Calculated properties

Compound  Space group  System  Theory  Calculated occupied-unoccupied gap [eV]
WYN$_3$  P2$_1$/m  substitutional Sr on the Y site, 1 out of 8  r2SCAN meta-GGA  0.000
macedonite (PTO)  -  substitutional Se on the Pb site, 1 out of 6  DD-PBE0  1.701